Q: What does HSE12s give for the (11-20) surface of Mg2Pd4AuBi (R-3m, no. 166) (film 11.3 angstroms in thickness) (remark: doubtful: it includes the strain energy of another functional's geometry)?
A: The specific surface energy is 0.9 J/m^2.

Task: estimate the DFT-r2SCAN result for the (11-20) surface of Mg4Pt2GaSi (P-6m2, no. 187) (film 10.8 angstroms in thickness).
Answer: specific surface energy 1.2 J/m^2

Task: estimate the BLYP+D3 result for the (010) surface of Cd3S2Se (Cc, no. 9) (film 3.6 angstroms in thickness) (remark: doubtful: it includes the strain energy of another functional's geometry).
Answer: specific surface energy 0.5 J/m^2

Task: estimate the DFT-r2SCAN result for the (111) surface of Mg2RuH6 (Fm-3m) (11.4 Å film).
Answer: specific surface energy 0.5 J/m^2

Task: estimate the SevenNet-0 (machine-learned potential) result for the (100) surface of Ag8In (I4/mmm, no. 139) (film 13.0 angstroms in thickness).
Answer: specific surface energy 0.9 J/m^2

Q: What does mBEEF give for the (11-20) surface of SrCa2N2 (P-3m1) (11.8 Å film) (remark: doubtful: it includes the strain energy of another functional's geometry)?
A: The specific surface energy is 1.0 J/m^2.

Q: What does r2SCAN+SOC give for the (101) surface of CaSc2Pt3 (P4/mmm) (12.4 Å film) (remark: doubtful: it includes the strain energy of another functional's geometry)?
A: The specific surface energy is 1.6 J/m^2.

Q: What does PET-OMat-S (machine-learned potential) give for the (110) surface of VO2 (Cmcm) (4.7 Å film)?
A: The specific surface energy is 0.5 J/m^2.